Calculated properties

MnFe<sub>2</sub>Pt<sub>2</sub>Ni (space group P4/mmm) | SevenNet-0 (machine-learned potential) (remark: not the ground state) | B<sub>0</sub>: 299 GPa
AgMnSe2 (space group P-3m1) | PBEsol | B<sub>0</sub>: 76 GPa
KAlSeTe (space group I2<sub>1</sub>2<sub>1</sub>2<sub>1</sub>) | PBEsol | B<sub>0</sub>: 23 GPa
NiRh<sub>3</sub>Al<sub>8</sub> (space group Pm-3m) | PBEsol | B<sub>0</sub>: 130 GPa
Pd<sub>8</sub>Ni<sub>3</sub>Pt (space group P1) | SevenNet-l3i5 (machine-learned potential) | B<sub>0</sub>: 162 GPa
In<sub>5</sub>GaSb<sub>6</sub> (space group C2) | MACE-MPA-0 (machine-learned potential) | B<sub>0</sub>: 42 GPa
Ca<sub>2</sub>Pt<sub>2</sub>In<sub>3</sub>Sn (space group Cm) | PET-OMAD-S (machine-learned potential) | B<sub>0</sub>: 73 GPa
AlGaNb<sub>2</sub>O<sub>8</sub> (space group Cm) | SevenNet-0+D3(BJ) (machine-learned potential) | B<sub>0</sub>: 172 GPa
Zr<sub>4</sub>NbC<sub>5</sub> (space group I4/mmm) | PET-OMat-S (machine-learned potential) | B<sub>0</sub>: 227 GPa
Mg<sub>2</sub>Zn<sub>3</sub>S<sub>3</sub>O<sub>2</sub> (space group P1) | r2SCAN | B<sub>0</sub>: 91 GPa
Ru<sub>2</sub>RhCoAl<sub>4</sub> (space group R3m) | SevenNet-0 (machine-learned potential) | B<sub>0</sub>: 185 GPa
V<sub>4</sub>Mn<sub>3</sub>Mo (space group Im-3m) | PET-OMat-S (machine-learned potential) | B<sub>0</sub>: 216 GPa